Computed values

When a (100) slab of HfCa2O4 [Pbam, no. 55] (11.4 Å thick film) is calculated with PBEsol, the E_vac − E_CBM is 3.06 eV.

We ran MACE-MPA-0 (machine-learned potential) on a (110) slab of NiIrScY [F-43m, no. 216] (11.6 Å thick film) and found that its specific surface energy is 1.12 J/m2.

We ran PBEsol on the N_As defect in AlIn3P2As2 [Amm2, no. 38] (on 1 of 8 sublattice sites) and found that its calculated HOMO-LUMO energy gap ΔE_HL is 0.134 eV.

When the (11-20) surface of CdHgZn3Te5 [R3m] (4.4 Å film) is calculated with HISS, the E_vac − E_CBM is 3.05 eV.

When a (100) slab of TaBa2RbO5 [Immm, no. 71] (6.1 Å thick film) is calculated with HSE03, the E_vac − E_CBM is 1.23 eV.

We ran r²SCAN on InSc3Y2N6 [C2, no. 5] and found that its unit-cell parameter a is 5.727 angstrom, its unit-cell parameter b is 9.893 angstrom and its cell length c is 5.708 angstrom.

When a (101) slab of Ag2ScY3 [P4/mmm, no. 123] (13.6 Å thick film) is calculated with rMS-RPBEl, the electron work function is 3.24 eV.

When the v_Ba (q = 0) defect in AgAu4Ba2Si3 [P-4m2, no. 115] (30 atoms per supercell) is calculated with r²SCAN, the mean radial shift ⟨Δr⟩ of the defect's first neighbours (negative if inward) is -0.080 angstrom and the largest displacement of a host atom is 0.843 angstrom.

We ran r2SCAN+D3(BJ) on the Bi_Se defect (site 3 of 6) in Ga3In5Te2Se6 [P1, no. 1] (on 1 of 12 sublattice sites) (remark: doubtful) and found that its total magnetic moment per cell is 0.333 μB and its max. atomic spin moment m_s is 0.086 μB.

When a (11-20) slab of GaZnAsS [R3m, no. 160] (9.8 Å thick film) is calculated with SG4, the E_vac − E_CBM is 3.70 eV.

When Al4GaInN2P4 [Cm, no. 8] is calculated with r2SCANh, the calculated band gap is 1.61 eV.

We ran r2SCAN+rVV10 on the Ga_Ge defect in CdK2GeO4 [I-4, no. 82] (on 1 of 4 sublattice sites) and found that its total magnetic moment per cell is 1 μB and its max. atomic spin moment m_s is 0.149 μB.